Calculations on cubic Ar (space group Im-3m) (at 2 GPa) with LDA+SOC yield a theoretical min. direct gap of 8.256 eV. Experiment gives Ar (fcc, Fm-3m) at ambient pressure a band gap of 14.2 eV.

Calculations on triclinic C2F6Hg2O6S2 (space group P-1) (at 1.5 GPa) with HSE06+D3(BJ) yield a theoretical min. direct gap of 5.009 eV.

Calculations on LuGa2Al4P7 (space group Imm2) with DFT-PBEsol yield a theoretical min. direct gap of 1.166 eV.

With HSE03, we obtain for orthorhombic Ge4SeTe3 (space group Pmc21) (+3% biaxial strain in the (001) plane) a theoretical min. direct gap of 0.780 eV.